Simulation summary

According to r2SCAN meta-GGA, RbY3F10 [P63mc, #186] has an electron effective mass mn* (density of states) of 1.1 m_0, a 300 K effective density of conduction-band states NC of 2.9e+19 cm^-3, an E_CB2 − E_CB1 of 0.12 eV, a density of states effective mass of holes of 31 m_0, a hole effective density of states (Nv) at 300 K of 4.3e+21 cm^-3 and an energy separation between the two highest valence bands of 0.00 eV.
At the r2SCAN+U level, Fe2P2O7·2H2O [P21/c, #14] shows an electron effective mass mn* (density of states) of 18 m_0, a 300 K effective density of conduction-band states NC of 1.9e+21 cm^-3, a splitting between the lowest CB and the next like-spin CB of 0.00 eV, a density of states effective mass of holes of 27 m_0, a hole effective density of states (Nv) at 300 K of 3.6e+21 cm^-3 and a separation of the two highest valence bands in the VBM spin channel of 0.00 eV.
At the r2SCAN+rVV10 level, Al7Se10 [R32, #155] shows an electron effective mass mn* (density of states) of 1.5 m_0, a 300 K effective density of conduction-band states NC of 4.7e+19 cm^-3, an E_CB2 − E_CB1 of 0.17 eV, a mh of 5.2 m_0, a density of states effective mass of holes of 10 m_0 and a hole effective density of states (Nv) at 300 K of 7.9e+20 cm^-3.
At the r2SCAN meta-GGA level, La4Cu6MgS10 [P-1, #2] shows an electron effective mass mn* (density of states) of 2.3 m_0, a 300 K effective density of conduction-band states NC of 9e+19 cm^-3, an E_CB2 − E_CB1 of 0.13 eV, a mh of 1.5 m_0, a density of states effective mass of holes of 1.5 m_0 and a hole effective density of states (Nv) at 300 K of 4.4e+19 cm^-3.
At the r2SCAN+U level, Cs3FeF6 [Fm-3m] shows an electron effective mass mn* (density of states) of 40 m_0, a 300 K effective density of conduction-band states NC of 6.3e+21 cm^-3, a splitting between the lowest CB and the next like-spin CB of 0.00 eV, a density of states effective mass of holes of 30 m_0, a hole effective density of states (Nv) at 300 K of 4.1e+21 cm^-3 and a separation of the two highest valence bands in the VBM spin channel of 0.00 eV.
At the r2SCAN+rVV10 level, UH2Br [R-3m, #166] shows an electron effective mass mn* (density of states) of 4.1 m_0, a 300 K effective density of conduction-band states NC of 2.1e+20 cm^-3, a splitting between the lowest CB and the next like-spin CB of 0.77 eV, a mh of 1.3 m_0, a density of states effective mass of holes of 2.1 m_0 and a hole effective density of states (Nv) at 300 K of 7.8e+19 cm^-3.
According to r2SCAN+U+rVV10, FePtCl6·6H2O [P-1, #2] has an electron effective mass mn* (density of states) of 29 m_0, a 300 K effective density of conduction-band states NC of 3.8e+21 cm^-3, a splitting between the lowest CB and the next like-spin CB of 0.00 eV, a separation between Ec↑ and Ec↓ of 0.00 eV, a density of states effective mass of holes of 18 m_0 and a hole effective density of states (Nv) at 300 K of 2e+21 cm^-3.
According to r2SCAN meta-GGA, K2MgBeAs2 [Ibam, #72] has an electron effective mass mn* (density of states) of 0.21 m_0, a 300 K effective density of conduction-band states NC of 2.4e+18 cm^-3, an E_CB2 − E_CB1 of 0.02 eV, a mh of 0.71 m_0, a density of states effective mass of holes of 2.2 m_0 and a hole effective density of states (Nv) at 300 K of 8e+19 cm^-3.
At the r2SCAN meta-GGA level, K5Li2NdF10 [Pnma] shows an electron effective mass mn* (density of states) of 0.60 m_0, a 300 K effective density of conduction-band states NC of 1.2e+19 cm^-3, an E_CB2 − E_CB1 of 0.15 eV, a mh of 18 m_0, a density of states effective mass of holes of 14 m_0 and a hole effective density of states (Nv) at 300 K of 1.4e+21 cm^-3.
At the r2SCAN+rVV10 level, C13H19N3O2 [P21, #4] shows an electron effective mass mn* (density of states) of 13 m_0, a 300 K effective density of conduction-band states NC of 1.2e+21 cm^-3, an E_CB2 − E_CB1 of 0.00 eV, a mh of 21 m_0, a density of states effective mass of holes of 13 m_0 and a hole effective density of states (Nv) at 300 K of 1.1e+21 cm^-3.
At the r2SCAN+rVV10 level, Fr2Rh3Se4 [Fmmm, #69] shows an electron effective mass mn* (density of states) of 6.2 m_0, a 300 K effective density of conduction-band states NC of 3.9e+20 cm^-3, a splitting between the lowest CB and the next like-spin CB of 0.13 eV, a mh of 4.1 m_0, a density of states effective mass of holes of 4.1 m_0 and a hole effective density of states (Nv) at 300 K of 2e+20 cm^-3.
According to r2SCAN+rVV10, AuGaBrCl3 [P1, #1] has an electron effective mass mn* (density of states) of 0.53 m_0, a 300 K effective density of conduction-band states NC of 9.6e+18 cm^-3, an E_CB2 − E_CB1 of 1.13 eV, a mh of 1.2 m_0, a density of states effective mass of holes of 2.1 m_0 and a hole effective density of states (Nv) at 300 K of 7.6e+19 cm^-3.
According to r2SCAN+rVV10, Cs2TiS3 [Cmcm, #63] has an electron effective mass mn* (density of states) of 2.8 m_0, a 300 K effective density of conduction-band states NC of 1.2e+20 cm^-3, an E_CB2 − E_CB1 of 0.71 eV, a mh of 0.88 m_0, a density of states effective mass of holes of 3.6 m_0 and a hole effective density of states (Nv) at 300 K of 1.7e+20 cm^-3.
At the r2SCAN+rVV10 level, KCuTe [P63/mmc, #194] shows an electron effective mass mn* (density of states) of 0.17 m_0, a 300 K effective density of conduction-band states NC of 1.8e+18 cm^-3, an E_CB2 − E_CB1 of 0.38 eV, a mh of 0.40 m_0, a density of states effective mass of holes of 1.1 m_0 and a hole effective density of states (Nv) at 300 K of 2.7e+19 cm^-3.
According to r2SCAN+rVV10, Bi4TeS5 [C2/m] has an electron effective mass mn* (density of states) of 0.68 m_0, a 300 K effective density of conduction-band states NC of 1.4e+19 cm^-3, an E_CB2 − E_CB1 of 0.04 eV, a mh of 0.45 m_0, a density of states effective mass of holes of 1.9 m_0 and a hole effective density of states (Nv) at 300 K of 6.7e+19 cm^-3.
According to r2SCAN+rVV10, Ba2MgS2Br2 [I4/mmm, #139] has an electron effective mass mn* (density of states) of 1.1 m_0, a 300 K effective density of conduction-band states NC of 2.7e+19 cm^-3, an E_CB2 − E_CB1 of 0.01 eV, a mh of 0.94 m_0, a density of states effective mass of holes of 2.1 m_0 and a hole effective density of states (Nv) at 300 K of 7.6e+19 cm^-3.
According to r2SCAN+U, RaSrMn2O6 [P63/mmc] has an electron effective mass mn* (density of states) of 4.2 m_0, a 300 K effective density of conduction-band states NC of 2.2e+20 cm^-3, a splitting between the lowest CB and the next like-spin CB of 0.00 eV, a mh of 4.2 m_0, a density of states effective mass of holes of 3.4 m_0 and a hole effective density of states (Nv) at 300 K of 1.6e+20 cm^-3.
According to r2SCAN meta-GGA, AcZn3N3 [P63/m, #176] has an electron effective mass mn* (density of states) of 0.23 m_0, a 300 K effective density of conduction-band states NC of 2.8e+18 cm^-3, an E_CB2 − E_CB1 of 0.97 eV, a mh of 0.37 m_0, a density of states effective mass of holes of 0.58 m_0 and a hole effective density of states (Nv) at 300 K of 1.1e+19 cm^-3.
At the r2SCAN+rVV10 level, zinc gallium telluride [I-42m, #121] shows an electron effective mass mn* (density of states) of 0.44 m_0, a 300 K effective density of conduction-band states NC of 7.3e+18 cm^-3, an E_CB2 − E_CB1 of 0.95 eV, a mh of 0.41 m_0, a density of states effective mass of holes of 1.2 m_0 and a hole effective density of states (Nv) at 300 K of 3.1e+19 cm^-3.
According to r2SCAN+rVV10, C24H20N4O4 [P-1, #2] has an electron effective mass mn* (density of states) of 5.4 m_0, a 300 K effective density of conduction-band states NC of 3.2e+20 cm^-3, an E_CB2 − E_CB1 of 0.17 eV, a mh of 2.4 m_0, a density of states effective mass of holes of 4.3 m_0 and a hole effective density of states (Nv) at 300 K of 2.3e+20 cm^-3.
At the r2SCAN+rVV10 level, Ba3CeTh2P6 [C2/m, #12] shows an electron effective mass mn* (density of states) of 1.8 m_0, a 300 K effective density of conduction-band states NC of 6.1e+19 cm^-3, an E_CB2 − E_CB1 of 0.04 eV, a mh of 0.85 m_0, a density of states effective mass of holes of 1.7 m_0 and a hole effective density of states (Nv) at 300 K of 5.5e+19 cm^-3.
At the r2SCAN meta-GGA level, Li4YNp3Se8 [R-3m, #166] shows an electron effective mass mn* (density of states) of 0.39 m_0, a 300 K effective density of conduction-band states NC of 6e+18 cm^-3, a splitting between the lowest CB and the next like-spin CB of 0.02 eV, a separation between Ec↑ and Ec↓ of 0.43 eV, a mh of 1.5 m_0 and a density of states effective mass of holes of 2.5 m_0.
At the r2SCAN+U level, AcCrTeO6 [P312] shows an electron effective mass mn* (density of states) of 0.63 m_0, a 300 K effective density of conduction-band states NC of 1.3e+19 cm^-3, a splitting between the lowest CB and the next like-spin CB of 0.70 eV, a mh of 16 m_0, a density of states effective mass of holes of 11 m_0 and a hole effective density of states (Nv) at 300 K of 9.3e+20 cm^-3.
According to r2SCAN+rVV10, Rb2AsP2 [Fmmm] has an electron effective mass mn* (density of states) of 1.2 m_0, a 300 K effective density of conduction-band states NC of 3.1e+19 cm^-3, an E_CB2 − E_CB1 of 0.19 eV, a mh of 0.79 m_0, a density of states effective mass of holes of 0.82 m_0 and a hole effective density of states (Nv) at 300 K of 1.9e+19 cm^-3.
According to r2SCAN meta-GGA, Ag2HgGeF8 [P2/m, #10] has an electron effective mass mn* (density of states) of 0.59 m_0, a 300 K effective density of conduction-band states NC of 1.1e+19 cm^-3, an E_CB2 − E_CB1 of 2.78 eV, a mh of 14 m_0, a density of states effective mass of holes of 16 m_0 and a hole effective density of states (Nv) at 300 K of 1.6e+21 cm^-3.
At the r2SCAN+U level, Sr2MnAmO6 [Fm-3m] shows an electron effective mass mn* (density of states) of 5.9 m_0, a 300 K effective density of conduction-band states NC of 3.6e+20 cm^-3, a splitting between the lowest CB and the next like-spin CB of 0.09 eV, a mh of 0.44 m_0, a density of states effective mass of holes of 1.8 m_0 and a hole effective density of states (Nv) at 300 K of 6.2e+19 cm^-3.
At the r2SCAN+rVV10 level, La3AsTe6 [Cmc21, #36] shows an electron effective mass mn* (density of states) of 1.1 m_0, a 300 K effective density of conduction-band states NC of 2.9e+19 cm^-3, an E_CB2 − E_CB1 of 0.70 eV, a mh of 2.7 m_0, a density of states effective mass of holes of 4.7 m_0 and a hole effective density of states (Nv) at 300 K of 2.5e+20 cm^-3.
At the r2SCAN meta-GGA level, Y2Ag3ScS6 [C2/m, #12] shows an electron effective mass mn* (density of states) of 2.9 m_0, a 300 K effective density of conduction-band states NC of 1.3e+20 cm^-3, an E_CB2 − E_CB1 of 0.08 eV, a mh of 0.66 m_0, a density of states effective mass of holes of 0.82 m_0 and a hole effective density of states (Nv) at 300 K of 1.9e+19 cm^-3.
According to r2SCAN meta-GGA, KBeVSe3 [Cmcm, #63] has an electron effective mass mn* (density of states) of 2.9 m_0, a 300 K effective density of conduction-band states NC of 1.2e+20 cm^-3, a splitting between the lowest CB and the next like-spin CB of 1.00 eV, a mh of 1.1 m_0, a density of states effective mass of holes of 2.3 m_0 and a hole effective density of states (Nv) at 300 K of 8.5e+19 cm^-3.
According to r2SCAN meta-GGA, BaSrGdSbO6 [P-1, #2] has an electron effective mass mn* (density of states) of 0.44 m_0, a 300 K effective density of conduction-band states NC of 7.2e+18 cm^-3, a splitting between the lowest CB and the next like-spin CB of 0.13 eV, a separation between Ec↑ and Ec↓ of 0.01 eV, a mh of 2.0 m_0 and a density of states effective mass of holes of 2.8 m_0.
At the r2SCAN meta-GGA level, Rb2Mg3O4 [C2/c, #15] shows an electron effective mass mn* (density of states) of 0.38 m_0, a 300 K effective density of conduction-band states NC of 5.9e+18 cm^-3, an E_CB2 − E_CB1 of 1.95 eV, a mh of 8.1 m_0, a density of states effective mass of holes of 14 m_0 and a hole effective density of states (Nv) at 300 K of 1.3e+21 cm^-3.
According to r2SCAN+rVV10, Na2AgPmBr6 [R3, #146] has an electron effective mass mn* (density of states) of 2.1 m_0, a 300 K effective density of conduction-band states NC of 7.4e+19 cm^-3, an E_CB2 − E_CB1 of 0.46 eV, a mh of 3.9 m_0, a density of states effective mass of holes of 11 m_0 and a hole effective density of states (Nv) at 300 K of 9.3e+20 cm^-3.